Relaxed structures from a DFT study of atomic F adsorbed on Al-terminated Al3Ti(110) precovered with 15.0 F per nm²

They can include metastable forms and reference structures, such as a clean host or a free molecule. Learned potentials proposed many of the starting structures, and made any amorphous part.

A slab (Al66F22Ti18), relaxed in rev-vdW-DF2 with the first 48 atoms held:
106
Lattice="10.842 0 0 -2.7105 12.9145 0 0 0 25" pbc="T T F"
Al 1.355 2.152 6
Al 4.066 2.152 6
Al 6.776 2.152 6
Al 9.487 2.152 6
Al -1.355 6.457 6
Al 1.355 6.457 6
Al 4.066 6.457 6
Al 6.776 6.457 6
Al -1.355 10.762 6
Al 1.355 10.762 6
Al 4.066 10.762 6
Al 6.776 10.762 6
Al 0 0 7.355
Ti 2.711 0 7.355
Al 5.421 0 7.355
Ti 8.132 0 7.355
Ti 0 4.305 7.355
Al 2.71 4.305 7.355
Ti 5.421 4.305 7.355
Al 8.132 4.305 7.355
Al 0 8.61 7.355
Ti 2.711 8.61 7.355
Al 5.421 8.61 7.355
Ti 8.131 8.61 7.355
Al 1.355 2.152 8.71
Al 4.066 2.152 8.71
Al 6.776 2.152 8.71
Al 9.487 2.152 8.71
Al -1.355 6.457 8.71
Al 1.355 6.457 8.71
Al 4.066 6.457 8.71
Al 6.776 6.457 8.71
Al -1.355 10.762 8.71
Al 1.355 10.762 8.71
Al 4.066 10.762 8.71
Al 6.776 10.762 8.71
Ti 0 0 10.066
Al 2.711 0 10.066
Ti 5.421 0 10.066
Al 8.132 0 10.066
Al 0 4.305 10.066
Ti 2.71 4.305 10.066
Al 5.421 4.305 10.066
Ti 8.132 4.305 10.066
Ti 0 8.61 10.066
Al 2.711 8.61 10.066
Ti 5.421 8.61 10.066
Al 8.131 8.61 10.066
Al 4.05 2.157 11.399
Al 6.775 2.161 11.414
Al 1.331 6.441 11.402
Al 1.326 10.78 11.386
Al 1.363 2.217 11.463
Al 9.483 2.174 11.473
Al 4.039 6.42 11.472
Al 6.76 6.449 11.511
Al -1.351 6.46 11.536
Al -1.397 10.77 11.544
Al 4.049 10.769 11.524
Al 6.771 10.785 11.524
Ti 5.439 4.219 12.641
Ti 2.6 0.06 12.744
Ti 8.115 0.059 12.701
Al -0.006 0.174 12.676
Ti 0.012 4.304 12.687
Al 0.015 8.727 12.704
Ti 2.636 8.653 12.746
Al 5.234 0.062 12.792
Al 8.13 4.296 12.819
Al 2.778 4.411 12.789
Al 5.247 8.476 12.765
Ti 8.134 8.549 12.758
F 6.557 0.206 14.044
Al 1.131 6.611 14.042
Al 1.172 10.868 14.137
Al 3.811 2.218 14.169
F 6.491 8.967 14.192
Al 6.492 10.927 14.252
F 8.823 8.039 14.647
F 6.283 12.682 14.621
F 0.325 4.217 14.691
Al 6.407 2.909 14.79
Al 6.001 5.493 14.845
Al -1.272 11.625 14.763
Al 1.32 1.382 14.865
Al 3.519 7.318 14.893
Al 3.548 9.941 14.889
Al 9.509 3.456 14.973
F 8.006 10.799 15.232
F -0.096 6.717 15.383
F 5.124 10.634 15.427
F 5.121 1.872 15.514
F -0.26 2.071 15.539
F 8.032 2.45 15.492
F 2.288 6.141 15.471
F -0.142 10.472 15.527
F 2.514 2.485 15.611
F 7.309 6.442 15.609
F 2.413 11.132 15.585
F 4.825 6.484 15.784
Al 9.044 6.751 15.899
F 6.219 4.181 16.125
F 9.174 4.854 16.087
F -1.487 12.907 16.075
F 3.544 8.654 16.191
F 9.086 7.379 17.424

A slab (Al66F22Ti18), relaxed in rev-vdW-DF2 with the first 48 atoms held:
106
Lattice="10.842 0 0 -2.7105 12.9145 0 0 0 25" pbc="T T F"
Al 1.355 2.152 6
Al 4.066 2.152 6
Al 6.776 2.152 6
Al 9.487 2.152 6
Al -1.355 6.457 6
Al 1.355 6.457 6
Al 4.066 6.457 6
Al 6.776 6.457 6
Al -1.355 10.762 6
Al 1.355 10.762 6
Al 4.066 10.762 6
Al 6.776 10.762 6
Al 0 0 7.355
Ti 2.711 0 7.355
Al 5.421 0 7.355
Ti 8.132 0 7.355
Ti 0 4.305 7.355
Al 2.71 4.305 7.355
Ti 5.421 4.305 7.355
Al 8.132 4.305 7.355
Al 0 8.61 7.355
Ti 2.711 8.61 7.355
Al 5.421 8.61 7.355
Ti 8.131 8.61 7.355
Al 1.355 2.152 8.71
Al 4.066 2.152 8.71
Al 6.776 2.152 8.71
Al 9.487 2.152 8.71
Al -1.355 6.457 8.71
Al 1.355 6.457 8.71
Al 4.066 6.457 8.71
Al 6.776 6.457 8.71
Al -1.355 10.762 8.71
Al 1.355 10.762 8.71
Al 4.066 10.762 8.71
Al 6.776 10.762 8.71
Ti 0 0 10.066
Al 2.711 0 10.066
Ti 5.421 0 10.066
Al 8.132 0 10.066
Al 0 4.305 10.066
Ti 2.71 4.305 10.066
Al 5.421 4.305 10.066
Ti 8.132 4.305 10.066
Ti 0 8.61 10.066
Al 2.711 8.61 10.066
Ti 5.421 8.61 10.066
Al 8.131 8.61 10.066
Al 4.083 2.142 11.4
Al 1.387 2.182 11.428
Al 6.804 2.158 11.431
Al 4.034 6.427 11.427
Al 1.338 6.468 11.4
Al 9.458 6.452 11.433
Al 1.355 10.762 11.411
Al 9.491 2.153 11.543
Al 6.772 6.456 11.544
Al -1.351 10.768 11.485
Al 4.061 10.758 11.487
Al 6.776 10.764 11.56
Ti 2.681 0.021 12.739
Al 0.08 0.11 12.699
Ti 5.437 4.243 12.681
Al 2.711 4.305 12.744
Ti -0.016 4.367 12.681
Al 5.34 8.497 12.699
Ti 2.74 8.589 12.74
Ti 8.117 8.617 12.7
Ti 5.438 12.908 12.704
Al 5.287 0.035 12.795
Al 8.132 4.302 12.806
Al 0.134 8.576 12.796
F 6.599 0.146 14.044
F -1.18 8.476 14.045
Al 3.931 2.147 14.179
Al 1.491 6.464 14.178
Al 1.355 10.764 14.157
F 0.634 3.155 14.417
F 4.787 5.455 14.418
Al 6.773 10.77 14.369
F 7.235 9.026 14.545
F 6.305 12.51 14.559
Al 9.609 2.81 14.746
Al 6.654 5.801 14.742
Al 6.465 2.975 14.796
Al -1.043 5.636 14.793
Al 1.406 1.461 14.907
Al 4.016 7.15 14.907
Al 3.728 9.807 14.888
Al -1.019 11.717 14.887
F 7.995 2.233 15.401
F 8.268 6.38 15.395
F 5.323 10.454 15.428
F 8.226 11.074 15.427
F 5.25 1.959 15.61
F 2.719 2.451 15.642
F 2.702 6.16 15.642
F 0.171 6.654 15.607
F 0.077 10.485 15.579
F 2.632 11.04 15.579
F 10.506 1.536 15.668
F 5.76 7.077 15.664
F 9.692 4.197 15.968
F 6.573 4.417 15.968
F 1.653 0.09 16.164
F 3.769 8.52 16.165

A slab (Al66F22Ti18), relaxed in rev-vdW-DF2 with the first 48 atoms held:
106
Lattice="10.842 0 0 -2.7105 12.9145 0 0 0 25" pbc="T T F"
Al 1.355 2.152 6
Al 4.066 2.152 6
Al 6.776 2.152 6
Al 9.487 2.152 6
Al -1.355 6.457 6
Al 1.355 6.457 6
Al 4.066 6.457 6
Al 6.776 6.457 6
Al -1.355 10.762 6
Al 1.355 10.762 6
Al 4.066 10.762 6
Al 6.776 10.762 6
Al 0 0 7.355
Ti 2.711 0 7.355
Al 5.421 0 7.355
Ti 8.132 0 7.355
Ti 0 4.305 7.355
Al 2.71 4.305 7.355
Ti 5.421 4.305 7.355
Al 8.132 4.305 7.355
Al 0 8.61 7.355
Ti 2.711 8.61 7.355
Al 5.421 8.61 7.355
Ti 8.131 8.61 7.355
Al 1.355 2.152 8.71
Al 4.066 2.152 8.71
Al 6.776 2.152 8.71
Al 9.487 2.152 8.71
Al -1.355 6.457 8.71
Al 1.355 6.457 8.71
Al 4.066 6.457 8.71
Al 6.776 6.457 8.71
Al -1.355 10.762 8.71
Al 1.355 10.762 8.71
Al 4.066 10.762 8.71
Al 6.776 10.762 8.71
Ti 0 0 10.066
Al 2.711 0 10.066
Ti 5.421 0 10.066
Al 8.132 0 10.066
Al 0 4.305 10.066
Ti 2.71 4.305 10.066
Al 5.421 4.305 10.066
Ti 8.132 4.305 10.066
Ti 0 8.61 10.066
Al 2.711 8.61 10.066
Ti 5.421 8.61 10.066
Al 8.131 8.61 10.066
Al 9.508 2.188 11.328
Al 4.091 2.143 11.409
Al 6.797 2.145 11.406
Al 1.422 2.188 11.425
Al 9.462 6.423 11.442
Al 1.363 6.464 11.393
Al 1.363 10.776 11.407
Al 4.081 6.431 11.515
Al 6.8 10.74 11.507
Al -1.342 10.757 11.527
Al 4.073 10.768 11.471
Al 6.77 6.456 11.591
Ti 8.149 0.014 12.637
Al 0.125 0.149 12.75
Ti 5.499 4.203 12.652
Ti 0.025 4.338 12.672
Ti 2.743 8.614 12.741
Al 5.367 8.637 12.717
Ti 2.701 0.038 12.771
Al 5.315 0.068 12.828
Al 8.198 4.084 12.809
Al 2.804 4.372 12.79
Al 0.16 8.62 12.763
Ti 8.112 8.596 12.756
F 9.64 1.18 13.939
F 6.647 0.258 14.048
F -1.129 8.408 14.005
Al 1.36 6.404 14.139
Al 3.945 2.233 14.204
Al 1.423 10.782 14.159
F 0.549 3.008 14.323
F 6.125 11.929 14.344
Al 6.768 10.303 14.517
Al 6.53 5.619 14.651
Al 6.489 2.958 14.84
Al -1.101 5.558 14.769
Al 3.815 7.133 14.775
F 7.421 8.676 14.798
Al -1.026 11.645 14.854
Al 9.671 2.688 14.983
Al 3.745 9.738 14.99
Al 1.495 1.406 15.079
F 8.152 6.239 15.273
F 8.234 10.958 15.403
F 2.645 5.985 15.51
F 0.117 10.437 15.53
F 5.239 1.946 15.614
F 8.013 2.237 15.572
F 0.084 6.628 15.582
F 5.386 6.66 15.568
F 2.703 11.031 15.629
F 2.725 2.513 15.719
F 5.387 10.099 15.699
F 9.736 4.193 16.02
F 6.571 4.35 16.036
F -0.084 1.697 16.078
F 3.609 8.373 16.175
F -0.991 12.866 16.214

A slab (Al66F21Ti18), relaxed in rev-vdW-DF2 with the first 48 atoms held:
105
Lattice="10.842 0 0 -2.7105 12.9145 0 0 0 25" pbc="T T F"
Al 1.355 2.152 6
Al 4.066 2.152 6
Al 6.776 2.152 6
Al 9.487 2.152 6
Al -1.355 6.457 6
Al 1.355 6.457 6
Al 4.066 6.457 6
Al 6.776 6.457 6
Al -1.355 10.762 6
Al 1.355 10.762 6
Al 4.066 10.762 6
Al 6.776 10.762 6
Al 0 0 7.355
Ti 2.711 0 7.355
Al 5.421 0 7.355
Ti 8.132 0 7.355
Ti 0 4.305 7.355
Al 2.71 4.305 7.355
Ti 5.421 4.305 7.355
Al 8.132 4.305 7.355
Al 0 8.61 7.355
Ti 2.711 8.61 7.355
Al 5.421 8.61 7.355
Ti 8.131 8.61 7.355
Al 1.355 2.152 8.71
Al 4.066 2.152 8.71
Al 6.776 2.152 8.71
Al 9.487 2.152 8.71
Al -1.355 6.457 8.71
Al 1.355 6.457 8.71
Al 4.066 6.457 8.71
Al 6.776 6.457 8.71
Al -1.355 10.762 8.71
Al 1.355 10.762 8.71
Al 4.066 10.762 8.71
Al 6.776 10.762 8.71
Ti 0 0 10.066
Al 2.711 0 10.066
Ti 5.421 0 10.066
Al 8.132 0 10.066
Al 0 4.305 10.066
Ti 2.71 4.305 10.066
Al 5.421 4.305 10.066
Ti 8.132 4.305 10.066
Ti 0 8.61 10.066
Al 2.711 8.61 10.066
Ti 5.421 8.61 10.066
Al 8.131 8.61 10.066
Al 9.491 2.185 11.339
Al 4.096 2.144 11.416
Al 1.415 2.185 11.432
Al 6.793 2.155 11.43
Al 9.477 6.434 11.422
Al 1.362 6.465 11.399
Al 1.361 10.773 11.409
Al 4.078 6.423 11.505
Al 6.808 10.743 11.515
Al -1.339 10.755 11.526
Al 4.07 10.764 11.472
Al 6.773 6.454 11.58
Ti 8.143 0.008 12.64
Ti 5.488 4.239 12.629
Ti 0.025 4.321 12.681
Ti 2.747 8.597 12.743
Al 5.369 8.619 12.726
Ti 2.697 0.036 12.755
Al 0.115 0.139 12.754
Al 5.306 0.051 12.829
Al 8.183 4.167 12.8
Al 2.79 4.342 12.798
Al 0.168 8.612 12.763
Ti 8.108 8.594 12.769
F 9.664 0.988 13.98
F -1.118 8.388 13.995
F 6.626 0.302 14.058
Al 3.971 2.26 14.211
Al 1.32 6.366 14.154
Al 1.432 10.766 14.167
F 0.332 2.937 14.335
F 5.932 11.805 14.34
Al 6.737 10.259 14.543
Al 6.529 5.501 14.724
Al 6.802 2.78 14.824
Al -1.133 5.48 14.821
Al 3.82 7.058 14.761
F 7.471 8.673 14.821
Al -1.039 11.661 14.837
Al 3.75 9.674 15.019
Al 1.42 1.442 15.057
Al 9.443 2.512 15.155
F 8.13 6.204 15.322
F 8.183 11.021 15.376
F 5.29 2.002 15.521
F 2.617 5.94 15.498
F 0.094 10.447 15.521
F 0.054 6.588 15.593
F 5.364 6.558 15.603
F 2.711 10.978 15.65
F 2.689 2.525 15.672
F 5.396 9.984 15.762
F 6.633 4.228 16.036
F 9.716 4.147 16.061
F -0.124 1.624 16.15
F 3.586 8.292 16.174
F -0.978 12.888 16.18
